First-principles data

Task: estimate the transition-state theory on RPBE//r2SCAN+rVV10 result for the reaction SnH2* → SnH* + H* (decomposition of an adsorbed fragment; the group's H moves to a surface Si atom that is two bonds from its site) bridging the two atoms of one dimer (Si and Si) on otherwise clean Si(001)-(2×1) surface (2.36 nm² supercell) (remark: r2SCAN+rVV10 missed its lab check on barriers; the path was followed in a higher electronic state).
Answer: log10 of the rate constant of crossing the barrier in s⁻¹ (400 °C) 9.4, log10 of the rate constant of crossing the barrier in s⁻¹ (600 °C) 10.2, log10 of the rate constant of crossing the barrier in s⁻¹ (800 °C) 10.7 and log10 of the rate constant of crossing the barrier in s⁻¹ (1000 °C) 11.0

Task: estimate the HSE06 result for an O vacancy in a stack of amorphous Al2O3 between W(110) electrodes with 6.2 more O per nm² (5.4 Å from the electrode's outer plane at interface 1, in the amorphous Al2O3, at a site bonded to 4 Al, 8.8×10¹³ per cm²) (remark: one site in one model).
Answer: charge state at the electrode's Fermi level 2 e and shortest distance across the vacancy, Al-Al 3.16 Å

Q: What does r2SCAN+rVV10//rev-vdW-DF2 give for an adlayer of OH on Al-terminated γ-TiAl(110) (1.37 nm² cell) (remark: not checked against measurements; the surface itself rearranges; the slab's lower magnetic state isn't used)?
A: The mean formation energy per adsorbate (15.3 per nm², against H2O(g) and H2(g)) is -1.57 eV, the mean formation energy per adsorbate (17.5 per nm², against H2O(g) and H2(g)) is -1.52 eV and the mean formation energy per adsorbate (18.3 per nm², against H2O(g) and H2(g)) is -1.45 eV.

Task: estimate the ωB97M-V//ωB97X-D3(BJ) result for gaseous Mo(iPrCp)2⁻ (anion of: bis(isopropylcyclopentadienyl)molybdenum).
Answer: ground-state spin multiplicity 2

Task: estimate the r2SCAN+rVV10 result for one Fe adatom on free-standing monolayer 1H-MoS2 with a 21.8° pentagon-heptagon tilt boundary containing Mo-Mo bonds (remark: this method missed its lab check).
Answer: binding energy (at its deepest site, against the free atom, positive if bound) 4.51 eV, energy relative to the free atom (at the transition state for passing through) -3.66 eV, energy relative to bulk Fe (at its deepest site) 0.38 eV, energy relative to bulk Fe (at the transition state for passing through) 1.22 eV, energy relative to an adatom on the pristine sheet (at its deepest site) -2.43 eV and energy relative to an adatom on the pristine sheet (at the transition state for passing through) -1.59 eV

Q: What does PBEsol (partly with r2SCAN force constants) + T-matrix and Boltzmann transport give for S on C's site in C (Fd-3m) (charge +1, 1 unpaired electron, no free-carrier scattering, 1e20 defects/cm³) (remark: the same calculation in r2SCAN missed its lab check on dopants that give free carriers; leaves out scattering by the defect's spin or reorientation; from a small supercell, whose images affect the defect strongly; the force constants are rough)?
A: The mean phonon-defect scattering rate (4 THz) is 1.4 ns⁻¹, the mean phonon-defect scattering rate (6 THz) is 9.7 ns⁻¹, the mean phonon-defect scattering rate (8 THz) is 62 ns⁻¹, the mean phonon-defect scattering rate (12 THz) is 290 ns⁻¹, the mean phonon-defect scattering rate (16 THz) is 220 ns⁻¹ and the mean phonon-defect scattering rate (24 THz) is 120 ns⁻¹.

Task: estimate the PBE0-D3(BJ)/SMD//B3LYP-D4 with 12 explicit outer waters result for the complexation equilibrium [Hf(OH)4(H2O)2] + H⁺ + Cl⁻ ⇌ [HfCl(OH)3(H2O)2] + H2O in aqueous medium (remark: not checked against measurements, and ωB97M-V/SMD's mean absolute error on binding constants is 1.8 log units).
Answer: log10 of the equilibrium constant at 25 °C 2.8

Q: What does HSE06 on r2SCAN geometries give for an In atom (bonded to 6 O; 2.02 Å from the defect) at an O vacancy (charge +2; the missing O was bonded to 1 In and 3 Zn; nearest metals In at 2.0 Å, Zn at 2.0 Å, Zn at 2.3 Å, Zn at 3.1 Å and Zn at 3.2 Å) in amorphous InGaZnO4 of low density (4.75 g/cm³) (remark: such values missed their lab check, which had only other elements; a learned potential made the glass)?
A: The quadrupole coupling C_Q of ¹¹⁵In is 225 MHz.